Simulation summary

According to HISS, CaClCsFH (Pmmm) has a bulk elastic modulus of 31 GPa. At the EAM (force field) level, Co<sub>3</sub>Cu<sub>3</sub>Ni (I4mm) shows a bulk elastic modulus of 144 GPa. According to r2SCAN meta-GGA, B<sub>6</sub>CaV<sub>2</sub> (Immm) has a bulk elastic modulus of 208 GPa. At the DFT (PBEsol) level, SSe<sub>5</sub>Sn<sub>6</sub> (C2/m) shows a bulk elastic modulus of 56 GPa. At the PET-OMAD-S (machine-learned potential) level, GeMg<sub>2</sub>N<sub>4</sub>Sn (Pc) shows a bulk elastic modulus of 138 GPa. At the PET-OMat-S (machine-learned potential) level, La2Ir4InGa3 (P-4m2) shows a bulk elastic modulus of 125 GPa. At the HISS level, ordered TiIn<sub>0.5</sub>Al<sub>0.5</sub> (P4/mmm) shows a bulk elastic modulus of 119 GPa. At the PET-OMat-S (machine-learned potential) level, CaGaPdSr (Amm2) shows a bulk elastic modulus of 30 GPa. According to MACE-MPA-0+D3(BJ) (machine-learned potential), In3GaAlAs3Sb2 (Cm) has a bulk elastic modulus of 54 GPa. According to MACE-MPA-0 (machine-learned potential), Ca<sub>12</sub>O<sub>4</sub>SiSn<sub>3</sub> (P4/mmm) has a bulk elastic modulus of 60 GPa. At the MACE-MPA-0 (machine-learned potential) level, Zr4InGe (P4/mcc) shows a bulk elastic modulus of 93 GPa. According to DFT (PBEsol), Ni<sub>4</sub>Pd<sub>3</sub>Pt (I4/mmm) has a bulk elastic modulus of 221 GPa. At the MACE-MPA-0 (machine-learned potential) level, B<sub>4</sub>Ta<sub>3</sub>W (Cm) shows a bulk elastic modulus of 364 GPa. According to MACE-MPA-0+D3(BJ) (machine-learned potential), ordered WSe<sub>1.25</sub>Te<sub>0.75</sub> (P3m1) has a bulk elastic modulus of 56 GPa. At the DFT (PBEsol) level, Al<sub>3</sub>NiPt<sub>2</sub>Ti<sub>3</sub> (P-62m) shows a bulk elastic modulus of 164 GPa. According to DFT (PBEsol), Be<sub>2</sub>Ge<sub>2</sub>PSb<sub>3</sub> (C2) has a bulk elastic modulus of 64 GPa. At the MACE-MPA-0 (machine-learned potential) level, O<sub>15</sub>Sb<sub>4</sub>Sr<sub>5</sub> (P-3m1) shows a bulk elastic modulus of 103 GPa. At the SevenNet-l3i5 (machine-learned potential) level, CsY2TlSe4 (P-6m2) shows a bulk elastic modulus of 36 GPa. According to r2SCAN meta-GGA, CaO<sub>8</sub>SrY<sub>4</sub> (F-43m) has a bulk elastic modulus of 118 GPa. According to PET-OMat-S (machine-learned potential), MgLaNi2Ga2 (P-3m1) has a bulk elastic modulus of 81 GPa. According to SevenNet-0 (machine-learned potential), GaNiV<sub>4</sub> (Cmmm) has a bulk elastic modulus of 190 GPa. At the EAM (force field) level, Co<sub>2</sub>NiPd<sub>3</sub> (P3m1) shows a bulk elastic modulus of 174 GPa. According to HSEsol, Ti6PdSb (Pm-3) has a bulk elastic modulus of 148 GPa. According to DFT (PBEsol), O<sub>4</sub>Sr<sub>2</sub>Ta (I4/mmm) has a bulk elastic modulus of 145 GPa.